Simulation summary

At the r2SCAN+rVV10 level, a surface Ga atom (bonded to 3 O, and to N of the adsorbate; 0.2 Å below the adsorbate-free surface's top heavy atom; one of 2 alike) beside the adsorbed product of the step Hf(NMe2)4 → Hf(NMe2)3* + NMe2* on adsorbate-free β-Ga<sub>2</sub>O<sub>3</sub>(010) (adsorbed at a surface density of 0.73 × 10¹⁴ per cm²) (remark: the surface is metastable, as it has a lower form; the product may have lower forms) shows a shortest bond length Ga-O of 1.77 Å, a longest bond length Ga-O of 2.00 Å and a bond length Ga-N (to the adsorbate) of 1.96 Å.